Computed values

An O atom (neighbours Ga at 1.96 Å (which has 5 O), In at 2.08 Å (5 O), In at 2.14 Å (4 O); 3.33 Å from the defect) at an O vacancy holding one H (charge 0; as H on metal; the missing O was bonded to 2 In and 1 Ga; nearest metals Ga at 2.0 Å, In at 2.3 Å, In at 2.9 Å, Ga at 3.0 Å and In at 3.5 Å) in amorphous InGaZnO4 of low density (5.24 g/cm³) was studied in HSE06 on r2SCAN geometries (remark: a learned potential made the glass; it may ionize in a larger cell; this form is never the stable one in HSE06), where its s contribution to the local spin moment in the PAW sphere equals 0.006 electrons and its atomic p spin population (PAW sphere) equals 0.060 electrons.
An O atom (neighbours Zn at 2.05 Å (which has 4 O), Zn at 2.10 Å (4 O), In at 2.13 Å (3 O), In at 2.16 Å (5 O); 3.5 Å from the defect) at an O vacancy holding one H (charge 0; as H on metal; the missing O was bonded to 3 In and 1 Zn; nearest metals In at 1.9 Å, In at 2.4 Å, Zn at 2.5 Å, In at 2.6 Å and Zn at 3.6 Å) in amorphous In-Ga-Zn oxide (In:Ga:Zn = 4:2:3) was studied in HSE06 on r2SCAN geometries (remark: a learned potential made the glass; it may ionize in a larger cell; this form is never the stable one in HSE06), where its s contribution to the local spin moment in the PAW sphere equals 0.007 electrons and its atomic p spin population (PAW sphere) equals 0.055 electrons.
A Ga atom (neighbours O at 1.81, 1.84, 1.85 and 1.87 Å; nearest metal Ga at 3.01 Å; 4.33 Å from the defect) at an O vacancy with one H 2.8 Å away (charge 0; as H on metal; the missing O was bonded to 1 In and 2 Ga; the metals nearest to the vacant site are Ga at 2.1 Å, In at 2.2 Å, Ga at 2.6 Å, In at 2.8 Å and Ga at 3.2 Å) in amorphous InGaO_x (In/Ga = 1/5) was studied in DFT-r2SCAN (remark: a learned potential made the glass; this form is never the stable one in HSE06), where its s contribution to the local spin moment in the PAW sphere equals 0.003 electrons, its atomic p spin population (PAW sphere) equals 0.003 electrons and its d-orbital spin population in the atom's PAW sphere equals 0.001 electrons.
An H atom (neighbours Zn at 1.62 Å (which has 3 O), Zn at 1.70 Å (3 O); nearest O at 2.59 and 2.84 Å) at an O vacancy holding one H (charge 0; as H on metal; the missing O was bonded to 1 Ga and 2 Zn; nearest metals Zn at 1.6 Å, Ga at 1.9 Å, Zn at 1.9 Å, Ga at 3.3 Å and Ga at 3.4 Å) in amorphous Ga-Zn oxide (Ga:Zn = 1:1) was studied in DFT-r2SCAN (remark: a learned potential made the glass; this form is never the stable one in HSE06), where its s contribution to the local spin moment in the PAW sphere equals 0.042 electrons.
Within DFT-r2SCAN, an In atom (neighbours O at 2.09, 2.16, 2.20, 2.27, 2.27 and 2.27 Å; nearest metal Ga at 3.25 Å; 5.6 Å from the defect) at an O vacancy holding one H (charge 0; as H on metal; the missing O was bonded to 2 In and 1 Ga; nearest metals In at 2.0 Å, Ga at 2.2 Å, Ga at 2.9 Å, In at 3.3 Å and In at 3.6 Å) in amorphous In-Ga oxide (In:Ga = 3:1) (remark: a learned potential made the glass; it may ionize in a larger cell; this form is never the stable one in HSE06) is found to have a s contribution to the local spin moment in the PAW sphere of 0.006 electrons, an atomic p spin population (PAW sphere) of 0.001 electrons and a d-orbital spin population in the atom's PAW sphere of 0.001 electrons.
An O atom (neighbours Zn at 2.06 Å (which has 4 O), In at 2.20 Å (5 O), In at 2.24 Å (5 O), In at 2.53 Å (6 O), In at 2.54 Å (6 O); 2.89 Å from the defect) at an O vacancy with one H 2.1 Å away (charge 0; as H on metal; the missing O was bonded to 2 In, 1 Ga and 1 Zn; the metals nearest to the vacant site are In at 1.7 Å, In at 1.8 Å, Ga at 2.5 Å, Zn at 2.6 Å and Zn at 3.2 Å) in amorphous multicomponent oxide with In, Ga and Zn cations in a mole ratio of 2:1:3 was studied in DFT-r2SCAN (remark: a learned potential made the glass; this form is never the stable one in HSE06), where its s contribution to the local spin moment in the PAW sphere equals 0.003 electrons and its atomic p spin population (PAW sphere) equals 0.053 electrons.
Within HSE06 on r2SCAN geometries, an O atom (neighbours Zn at 1.92 Å (which has 4 O), In at 2.08 Å (5 O), In at 2.26 Å (6 O); 2.75 Å from the defect) at an O vacancy with one H 2.6 Å away (charge 0; as H on metal; the missing O was bonded to 3 In; the metals nearest to the vacant site are In at 2.0 Å, In at 2.1 Å, In at 2.3 Å, Zn at 3.3 Å and Zn at 3.3 Å) in amorphous InZnO_x (In/Zn = 5/1) (remark: a learned potential made the glass; it may ionize in a larger cell; this form is never the stable one in HSE06) is found to have a s contribution to the local spin moment in the PAW sphere of 0.006 electrons and an atomic p spin population (PAW sphere) of 0.050 electrons.
An O atom (neighbours Ga at 1.82 Å (which has 3 O), Zn at 1.87 Å (4 O), Zn at 1.95 Å (4 O); 3.23 Å from the defect) at an O vacancy with one H 3.4 Å away (charge 0; as H on metal; the missing O was bonded to 1 Ga and 3 Zn; the metals nearest to the vacant site are Zn at 1.8 Å, Ga at 1.8 Å, Zn at 2.9 Å, Zn at 3.4 Å and Zn at 3.4 Å) in amorphous multicomponent oxide with In, Ga and Zn cations in a mole ratio of 1:1:2 was studied in LAK on r2SCAN geometries (remark: a learned potential made the glass; this form is never the stable one in HSE06), where its s contribution to the local spin moment in the PAW sphere equals 0.006 electrons and its atomic p spin population (PAW sphere) equals 0.091 electrons.
An In atom (neighbours O at 2.07, 2.08, 2.11, 2.14 and 2.19 Å; nearest metal Ga at 3.14 Å; 5.97 Å from the defect) at an O vacancy with one H 6.0 Å away (charge 0; as H on metal; the missing O was bonded to 1 In and 2 Ga; the metals nearest to the vacant site are In at 2.0 Å, Zn at 2.2 Å, Ga at 2.5 Å, Ga at 3.0 Å and In at 3.1 Å) in amorphous multicomponent oxide with In, Ga and Zn cations in a mole ratio of 2:3:1 was studied in HSE06 on r2SCAN geometries (remark: a learned potential made the glass; this form is never the stable one in HSE06), where its s contribution to the local spin moment in the PAW sphere equals 0.001 electrons, its atomic p spin population (PAW sphere) equals -0.001 electrons and its d-orbital spin population in the atom's PAW sphere equals 0.000 electrons.
An O atom (neighbours Ga at 1.89 Å (which has 4 O), Ga at 1.97 Å (4 O), Ga at 2.02 Å (4 O); 2.01 Å from the defect) at an O vacancy (charge +1; the missing O was bonded to 3 Ga; nearest metals Ga at 1.9 Å, Ga at 2.2 Å, Ga at 3.1 Å, Ga at 3.1 Å and Ga at 3.2 Å) in amorphous Ga2O3 was studied in DFT-r2SCAN (remark: a learned potential made the glass; this form is never the stable one in HSE06), where its s contribution to the local spin moment in the PAW sphere equals 0.011 electrons and its atomic p spin population (PAW sphere) equals 0.074 electrons.
A Ga atom (neighbours O at 1.83, 1.83, 1.85 and 1.86 Å; nearest metal Ga at 3.01 Å; 4.53 Å from the defect) at an O vacancy holding one H (charge 0; as H on metal; the missing O was bonded to 3 Ga; nearest metals Ga at 1.6 Å, Ga at 1.7 Å, Ga at 2.3 Å, Ga at 3.3 Å and Ga at 3.4 Å) in amorphous Ga-Zn oxide (Ga:Zn = 5:1) was studied in DFT-r2SCAN (remark: a learned potential made the glass; this form is never the stable one in HSE06), where its s contribution to the local spin moment in the PAW sphere equals 0.002 electrons, its atomic p spin population (PAW sphere) equals 0.002 electrons and its d-orbital spin population in the atom's PAW sphere equals 0.000 electrons.
Within HSE06 on r2SCAN geometries, a Ga atom (neighbours O at 1.84, 1.90 and 1.91 Å; H at 1.62 Å; nearest metal Ga at 2.86 Å; 1.62 Å from the defect) at an O vacancy holding one H (charge 0; as H on metal; the missing O was bonded to 2 Ga and 1 Zn; nearest metals Ga at 1.7 Å, Ga at 1.9 Å, Zn at 2.0 Å, Zn at 3.1 Å and Ga at 3.3 Å) in amorphous GaZnO_x (Ga/Zn = 2/1) (remark: a learned potential made the glass; it may ionize in a larger cell; this form is never the stable one in HSE06) is found to have a s contribution to the local spin moment in the PAW sphere of -0.005 electrons, an atomic p spin population (PAW sphere) of 0.004 electrons and a d-orbital spin population in the atom's PAW sphere of 0.012 electrons.
A Ga atom (neighbours O at 1.90, 1.92, 1.97 and 2.07 Å; nearest metal In at 3.11 Å; 1.79 Å from the defect) with the most spin in its sphere at an O vacancy (charge +1; the missing O was bonded to 3 Ga; nearest metals Ga at 1.8 Å, Ga at 2.1 Å, Ga at 3.0 Å, Zn at 3.1 Å and Ga at 3.5 Å) in amorphous In-Ga-Zn oxide (In:Ga:Zn = 1:4:1) was studied in LAK on r2SCAN geometries (remark: a learned potential made the glass; this form is never the stable one in HSE06), where its s contribution to the local spin moment in the PAW sphere equals 0.127 electrons, its atomic p spin population (PAW sphere) equals 0.103 electrons and its d-orbital spin population in the atom's PAW sphere equals 0.004 electrons.
Within LAK on r2SCAN geometries, an In atom (neighbours O at 2.07, 2.08, 2.20 and 2.23 Å; nearest metal Zn at 3.19 Å; 2.08 Å from the defect) with the most spin in its sphere at an O vacancy holding one H (charge 0; as H on metal; the missing O was bonded to 2 In and 2 Zn; nearest metals Zn at 2.0 Å, In at 2.1 Å, In at 2.1 Å, Zn at 3.2 Å and Zn at 3.5 Å) in amorphous In-Ga-Zn oxide (In:Ga:Zn = 5:1:3) (remark: a learned potential made the glass; it may ionize in a larger cell; this form is never the stable one in HSE06) is found to have a s contribution to the local spin moment in the PAW sphere of 0.116 electrons, an atomic p spin population (PAW sphere) of 0.083 electrons and a d-orbital spin population in the atom's PAW sphere of -0.001 electrons.
An In atom (neighbours O at 2.10, 2.11, 2.21, 2.25 and 2.35 Å; nearest metal Zn at 3.09 Å; 2.03 Å from the defect) at an O vacancy with one H 3.6 Å away (charge 0; as H on metal; the missing O was bonded to 3 In; the metals nearest to the vacant site are In at 2.0 Å, In at 2.0 Å, In at 2.7 Å, In at 3.4 Å and In at 3.5 Å) in amorphous InZnO_x (In/Zn = 2/1) was studied in HSE06 on r2SCAN geometries (remark: a learned potential made the glass; it may ionize in a larger cell; this form is never the stable one in HSE06), where its s contribution to the local spin moment in the PAW sphere equals 0.027 electrons, its atomic p spin population (PAW sphere) equals 0.021 electrons and its d-orbital spin population in the atom's PAW sphere equals 0.007 electrons.
Within DFT-r2SCAN, an O atom (neighbours Zn at 1.88 Å (which has 2 O), Zn at 1.99 Å (4 O), Zn at 2.10 Å (5 O), Zn at 2.13 Å (4 O); 2.88 Å from the defect) at an O vacancy holding one H (charge 0; as H on metal; the missing O was bonded to 2 Ga and 1 Zn; nearest metals Zn at 1.6 Å, Ga at 1.9 Å, Ga at 2.1 Å, Zn at 3.1 Å and Zn at 3.5 Å) in amorphous GaZnO_x (Ga/Zn = 1/2) (remark: a learned potential made the glass; this form is never the stable one in HSE06) is found to have a s contribution to the local spin moment in the PAW sphere of 0.003 electrons and an atomic p spin population (PAW sphere) of 0.057 electrons.
A Ga atom (neighbours O at 1.83, 1.85 and 1.87 Å; nearest metal In at 3.09 Å; 1.83 Å from the defect) with the most spin in its sphere at an O vacancy (charge +1; the missing O was bonded to 2 In and 1 Ga; nearest metals Ga at 1.8 Å, In at 2.1 Å, In at 2.3 Å, In at 3.2 Å and Ga at 3.3 Å) in amorphous InGaO_x (In/Ga = 2/1) was studied in HSE06 on r2SCAN geometries (remark: a learned potential made the glass; the structure isn't a minimum in HSE06; it may ionize in a larger cell; this form is never the stable one in HSE06), where its s contribution to the local spin moment in the PAW sphere equals 0.079 electrons, its atomic p spin population (PAW sphere) equals 0.064 electrons and its d-orbital spin population in the atom's PAW sphere equals 0.012 electrons.
A Zn atom (neighbours O at 2.00, 2.01 and 2.04 Å; H at 1.69 Å; nearest metal Zn at 2.85 Å; 1.69 Å from the defect) at an O vacancy holding one H (charge 0; as H on metal; the missing O was bonded to 1 Ga and 3 Zn; nearest metals Zn at 1.6 Å, Ga at 1.8 Å, Zn at 2.2 Å, Zn at 2.7 Å and Zn at 3.5 Å) in amorphous multicomponent oxide with In, Ga and Zn cations in a mole ratio of 1:3:6 was studied in DFT-r2SCAN (remark: a learned potential made the glass; this form is never the stable one in HSE06), where its s contribution to the local spin moment in the PAW sphere equals 0.004 electrons, its atomic p spin population (PAW sphere) equals 0.005 electrons and its d-orbital spin population in the atom's PAW sphere equals 0.008 electrons.
Within LAK on r2SCAN geometries, a Zn atom (neighbours O at 1.88, 1.89 and 1.91 Å; nearest metal Zn at 2.87 Å; 2.3 Å from the defect) at an O vacancy holding one H (charge 0; as H on metal; the missing O was bonded to 1 Ga and 2 Zn; nearest metals Ga at 1.9 Å, Zn at 2.0 Å, Zn at 2.3 Å, In at 2.8 Å and Zn at 3.5 Å) in amorphous multicomponent oxide with In, Ga and Zn cations in a mole ratio of 1:1:4 (remark: a learned potential made the glass; it may ionize in a larger cell; this form is never the stable one in HSE06) is found to have a s contribution to the local spin moment in the PAW sphere of 0.002 electrons, an atomic p spin population (PAW sphere) of 0.003 electrons and a d-orbital spin population in the atom's PAW sphere of 0.004 electrons.
Within DFT-r2SCAN, an O atom (neighbours Ga at 1.94 Å (which has 4 O), Zn at 2.05 Å (4 O), In at 2.11 Å (6 O); 2.52 Å from the defect) at an O vacancy holding one H (charge 0; as H on metal; the missing O was bonded to 2 In and 1 Ga; nearest metals Ga at 1.6 Å, In at 1.7 Å, Ga at 3.3 Å, In at 3.4 Å and Zn at 3.5 Å) in amorphous In-Ga-Zn oxide (In:Ga:Zn = 2:1:2) (remark: a learned potential made the glass; it may ionize in a larger cell; this form is never the stable one in HSE06) is found to have a s contribution to the local spin moment in the PAW sphere of 0.005 electrons and an atomic p spin population (PAW sphere) of 0.057 electrons.
Within LAK on r2SCAN geometries, a Ga atom (neighbours O at 1.81, 1.82 and 1.85 Å; nearest metal Zn at 2.99 Å; 1.72 Å from the defect) at an O vacancy with one H 3.3 Å away (charge 0; as H on metal; the missing O was bonded to 1 Ga and 3 Zn; the metals nearest to the vacant site are Ga at 1.7 Å, In at 1.9 Å, Zn at 2.2 Å, Ga at 3.3 Å and In at 3.8 Å) in amorphous multicomponent oxide with In, Ga and Zn cations in a mole ratio of 3:2:1 (remark: a learned potential made the glass; this form is never the stable one in HSE06) is found to have a s contribution to the local spin moment in the PAW sphere of 0.042 electrons, an atomic p spin population (PAW sphere) of 0.065 electrons and a d-orbital spin population in the atom's PAW sphere of 0.011 electrons.
Within LAK on r2SCAN geometries, an In atom (neighbours O at 2.02, 2.07, 2.08 and 2.27 Å; H at 2.44 Å; nearest metal Zn at 2.97 Å; 2.26 Å from the defect) at an O vacancy with one H 2.0 Å away (charge 0; as H on metal; the missing O was bonded to 1 In, 1 Ga and 1 Zn; the metals nearest to the vacant site are Ga at 1.7 Å, In at 2.3 Å, Zn at 2.6 Å, Zn at 2.9 Å and Ga at 3.4 Å) in amorphous multicomponent oxide with In, Ga and Zn cations in a mole ratio of 2:1:1 (remark: a learned potential made the glass; this form is never the stable one in HSE06) is found to have a s contribution to the local spin moment in the PAW sphere of 0.001 electrons, an atomic p spin population (PAW sphere) of 0.011 electrons and a d-orbital spin population in the atom's PAW sphere of 0.009 electrons.
An In atom (neighbours O at 2.05, 2.09 and 2.14 Å; nearest metal Zn at 3.14 Å; 1.86 Å from the defect) with the most spin in its sphere at an O vacancy with one H 4.2 Å away (charge 0; as H on metal; the missing O was bonded to 1 In and 2 Ga; the metals nearest to the vacant site are In at 1.9 Å, Zn at 2.0 Å, In at 2.4 Å, In at 2.5 Å and Ga at 3.4 Å) in amorphous In-Ga-Zn oxide (In:Ga:Zn = 4:1:1) was studied in HSE06 on r2SCAN geometries (remark: a learned potential made the glass; the structure isn't a minimum in HSE06; this form is never the stable one in HSE06), where its s contribution to the local spin moment in the PAW sphere equals 0.133 electrons, its atomic p spin population (PAW sphere) equals 0.094 electrons and its d-orbital spin population in the atom's PAW sphere equals 0.001 electrons.
An In atom (neighbours O at 2.09, 2.11, 2.21, 2.23, 2.30 and 2.42 Å; nearest metal In at 3.06 Å; 4.39 Å from the defect) at an O vacancy holding one H (charge 0; as H on metal; the missing O was bonded to 4 In; nearest metals In at 2.4 Å, In at 2.5 Å, In at 2.5 Å, In at 2.5 Å and In at 2.6 Å) in amorphous In2O3 was studied in LAK on r2SCAN geometries (remark: a learned potential made the glass; it may ionize in a larger cell; this form is never the stable one in HSE06), where its s contribution to the local spin moment in the PAW sphere equals 0.003 electrons, its atomic p spin population (PAW sphere) equals 0.002 electrons and its d-orbital spin population in the atom's PAW sphere equals 0.001 electrons.